{"formula": "amorphous InGaZnO4 of low density (5.24 g/cm³)", "case": "O atom (bonded to 1 Ga and 2 Zn; 2.94 Å from the defect) at an O vacancy holding one H (charge +1; as H on metal; the missing O was bonded to 2 Ga and 1 Zn; nearest metals Ga at 1.8 Å, Ga at 1.9 Å, Zn at 2.6 Å, Zn at 3.0 Å and Zn at 3.2 Å)", "xc": "LAK on r2SCAN geometries", "remark": "such values missed their lab check; a learned potential made the glass", "¹⁷O NMR quadrupolar coupling parameter C_Q [MHz]": 3.29}
{"formula": "a-In–Ga–Zn–O with cation ratio In:Ga:Zn = 3:1:2", "case": "O atom (bonded to 2 In and 2 Zn; 3.59 Å from the defect) at an O vacancy (charge +2; the missing O was bonded to 2 In and 2 Zn; nearest metals Zn at 2.1 Å, In at 2.4 Å, In at 2.5 Å, Zn at 2.5 Å and In at 3.2 Å)", "xc": "r2SCAN meta-GGA", "remark": "such values missed their lab check; a learned potential made the glass", "¹⁷O NMR quadrupolar coupling parameter C_Q [MHz]": 3.37, "asymmetry parameter η of the electric field gradient tensor": 0.28}
{"formula": "amorphous In-Ga-Zn oxide (In:Ga:Zn = 1:3:6)", "case": "O atom (neighbours Ga at 1.87 Å (which has 4 O), Ga at 1.88 Å (4 O), Zn at 2.07 Å (4 O); 3.44 Å from the defect) at interstitial H (charge -1; as H on metal; nearest metals Zn at 1.6 Å, Ga at 2.4 Å, Zn at 2.8 Å, Zn at 2.9 Å and Zn at 3.0 Å)", "xc": "r2SCAN meta-GGA", "remark": "such values missed their lab check; a learned potential made the glass; usually not the lowest form at this charge", "¹⁷O NMR quadrupolar coupling parameter C_Q [MHz]": 3.67, "asymmetry parameter η of the electric field gradient tensor": 0.52}
{"formula": "amorphous In-Zn oxide (In:Zn = 1:1)", "case": "O atom (bonded to 3 In and 2 Zn; to 2 In and 2 Zn without the defect; 3.83 Å from the defect) at an O vacancy (charge +2; the missing O was bonded to 3 In and 1 Zn; nearest metals Zn at 2.1 Å, In at 2.2 Å, In at 2.5 Å, In at 2.7 Å and Zn at 3.4 Å)", "xc": "HSE06 on r2SCAN geometries", "remark": "such values missed their lab check; a learned potential made the glass", "¹⁷O NMR quadrupolar coupling parameter C_Q [MHz]": -2.67}